Simulation summary

CoPtGeSi(010) slab in Pmc2$_{1}$, orthorhombic, slab thickness = 18.1 Å / PBE / density of states within about 0.2 eV of the Fermi level: 0.323 states/eV per atom
hcp iron(0001) slab in P6$_{3}$/mmc, hexagonal, slab thickness = 9.6 Å / PBE (remark: doubtful) / density of states within about 0.2 eV of the Fermi level: 1.649 states/eV per atom
ThCu2Si2 in P4/nmm, (100) surface, 6.1 Å film / r2SCAN / density of states within about 0.2 eV of the Fermi level: 0.615 states/eV per atom
TiVSi$_{4}$(010) slab in Amm2, orthorhombic, slab thickness = 3.5 Å / PW91 / density of states within about 0.2 eV of the Fermi level: 1.210 states/eV per atom
ZrTiVN$_{3}$(11$\bar{2}$0) slab in P3m1, trigonal, slab thickness = 4.6 Å / r2SCAN / density of states within about 0.2 eV of the Fermi level: 0.510 states/eV per atom
211 MAX phase Zr$_{2}$CAl(10$\bar{1}$0) slab, slab thickness = 11.4 Å / PBEsol / density of states within about 0.2 eV of the Fermi level: 0.616 states/eV per atom
δ′-dititanium nitride(001) slab, slab thickness = 11.0 Å / PBEsol / density of states within about 0.2 eV of the Fermi level: 0.606 states/eV per atom
PdAuSn$_{8}$(100) slab in C222, orthorhombic, slab thickness = 6.6 Å / LDA (remark: doubtful) / density of states within about 0.2 eV of the Fermi level: 0.339 states/eV per atom
ThGaSi(100) slab in I$\bar{4}$m2, tetragonal, slab thickness = 6.2 Å / r²SCAN+D3(BJ)-ATM / density of states within about 0.2 eV of the Fermi level: 0.538 states/eV per atom
ZrTi$_{2}$N$_{3}$(10$\bar{1}$0) slab in P$\bar{3}$m1, trigonal, slab thickness = 8.0 Å / PBEsol / density of states within about 0.2 eV of the Fermi level: 0.541 states/eV per atom
ScHf$_{5}$(10$\bar{1}$0) slab in P$\bar{6}$2m, hexagonal, slab thickness = 4.8 Å / PBE / density of states within about 0.2 eV of the Fermi level: 1.335 states/eV per atom
PtNiGe$_{2}$ in Pmc2$_{1}$, orthorhombic / PBE / density of states within about 0.2 eV of the Fermi level: 0.299 states/eV per atom
hafnium (Hf), (10$\bar{1}$0)-oriented film, thickness ≈ 11 Å, Sc substituted for the outermost Hf / r²SCAN+rVV10 / density of states within about 0.2 eV of the Fermi level: 0.944 states/eV per atom
ThCr2Si2-type BaRh$_{2}$As$_{2}$ / r2SCAN / density of states within about 0.2 eV of the Fermi level: 0.664 states/eV per atom
TiFe, (110)-oriented film, thickness ≈ 8 Å, Os substituted for the outermost Fe / PBEsol / density of states within about 0.2 eV of the Fermi level: 0.848 states/eV per atom
1T-niobium diselenide in P$\bar{3}$m1, trigonal / LDA / density of states within about 0.2 eV of the Fermi level: 0.551 states/eV per atom / mean Fermi velocity: 5.120 10⁵ m/s
CuZnS$_{4}$(001) slab in P2$_{1}$/c, monoclinic, slab thickness = 5.9 Å / PBE / density of states within about 0.2 eV of the Fermi level: 0.332 states/eV per atom
Pt$_{3}$Se$_{4}$Te$_{2}$(010) slab in C2/m, monoclinic, slab thickness = 3.9 Å / PBE / density of states within about 0.2 eV of the Fermi level: 0.224 states/eV per atom
EuGe2-type barium disilicide / RPBE+D3 / density of states within about 0.2 eV of the Fermi level: 0.373 states/eV per atom
ordered NiGe$_{0.5}$Si$_{0.5}$, (100)-oriented film, thickness ≈ 9 Å, Sn substituted for the outermost Ge / PBE / density of states within about 0.2 eV of the Fermi level: 0.345 states/eV per atom
PdNiSi$_{2}$(010) slab in P2$_{1}$/m, monoclinic, slab thickness = 6.7 Å / r2SCAN / density of states within about 0.2 eV of the Fermi level: 0.380 states/eV per atom
NiH in Fm-3m, (110) surface, 10.5 Å film / PBE (remark: doubtful) / density of states within about 0.2 eV of the Fermi level: 0.553 states/eV per atom
PdPb2 in I4/mcm / PBEsol / density of states within about 0.2 eV of the Fermi level: 0.518 states/eV per atom
CrGeTe$_{2}$(001) slab in Pnnm, orthorhombic, slab thickness = 8.1 Å / PBEsol / density of states within about 0.2 eV of the Fermi level: 0.278 states/eV per atom / spin polarisation near the Fermi level: 98.81 % / largest spin moment on one atom: 3.660 μB